First-principles data

Calculations on oxygen vacancy near the a-Hf0.5Zr0.5O2/a-SiO2 interface (d = 3.1 Å from interface 1 into a-SiO2, local coordination 2 × Si) with HSE06 hybrid DFT (remark: one site in one model; shallow levels aren't counted) yield an energetically favored charge state with the Fermi level at the top of the valence band of amorphous Hf0.5Zr0.5O2 of 2 e and a stable charge state with the Fermi level at the conduction band minimum of a-Hf0.5Zr0.5O2 of 0.00 e.